Calculated properties

wurtzite aluminum nitride, lithium-hafnium pair (Li_Al–Hf_Al), charge -1, atom: N with 2 Al at 1.83 Å, 1 Hf at 1.96 Å and 1 Li at 2.08 Å, 2.0 Å from the defect by PBEsol ΔSCF on r²SCAN geometries (remark: such values missed their lab check) => N 1s core-level shift (CLS) referenced to the ideal bulk crystal -1.17 eV
amorphous HfO2 bearing 6.7 fluorine atoms per square nanometer, N atom (bonded to 2 C and Hf; one of 2 alike) of intact adsorbed Hf(NMe2)4, surface concentration Γ = 0.84 nm⁻² by HSE06 ΔSCF on r²SCAN+rVV10 geometries (remark: not checked against measurements; one small patch, and a learned potential made the glass; the surface is metastable, as it has a lower form) => core-level shift (CLS) of N 1s referenced to the N atom with 2 C and one Hf as nearest neighbors in an isolated Hf(NMe2)4 molecule 0.81 eV